Calculated properties

r2SCAN+U predicts that K₂Mn₂O₁₅Si₄Zn₄ in Imm2, No. 44 (evaluated at temperature T = 300 K) has a median free path (heat carriers) of 15 nm, a median speed (heat carriers) of 2.7 km/s and a median lifetime (heat carriers) of 4.8 ps.
HSE06+SOC predicts that negative charge carriers (e⁻) in N₆Zn in C2, No. 5 has a Seebeck coefficient at 900 K (doping 1e+18 per cm³) of -717 μV/K, a Seebeck coefficient at 900 K (doping 1e+19 per cm³) of -519 μV/K, a Seebeck coefficient at 900 K (doping 1e+20 per cm³) of -320 μV/K and a Seebeck coefficient at 900 K (doping 1e+21 per cm³) of -125 μV/K.
r2SCAN+rVV10 predicts that Al₅AuTe₈ in P4̄2m, No. 111 (evaluated at temperature T = 600 K) has a median speed (heat carriers along the worst direction) of 1.0 km/s and a median lifetime (heat carriers along the worst direction) of 16 ps.
r2SCAN+SOC gives negative charge carriers (e⁻) in Ba₄Nb₂O₁₂W in R3m, No. 160 a highest power factor over relaxation time (with a coefficient of at least 100 microvolt per K, 300 K) of 4.6 ×10¹⁰ W/(m K² s).